DFT results

When the SnCuScS3(110) surface (space group Cmc21) (7.2 Å film) is calculated with TM, the ionization potential is 5.00 eV.

We ran HISS on the CaP4(010) surface (space group P21/c) (5.2 Å film) and found that its ionization potential is 5.69 eV.

We ran DFT-r2SCAN on the InHg2CuSe4(010) surface (space group Cm) (6.3 Å film) and found that its ionization potential is 5.13 eV.

We ran optB88-vdW on the Pb2SSe(110) surface (space group I41/amd) (8.5 Å film) and found that its ionization potential is 4.70 eV.

When the (110) surface of TiSnS3Se (space group Imm2) (10.1 Å film) is calculated with optB88-vdW, the ionization potential is 5.98 eV.

When the Pb2SeO4F2(110) surface (space group C2/c) (8.7 Å film) is calculated with r2SCAN+rVV10, the ionization potential is 6.18 eV.

When the CaSrNCl(11-20) surface (space group R3m) (11.2 Å film) is calculated with SCAN+rVV10, the ionization potential is 2.87 eV.

We ran DFT-PBEsol on the Ge2HfTiO6(11-20) surface (space group R3m) (11.2 Å film) and found that its ionization potential is 4.32 eV.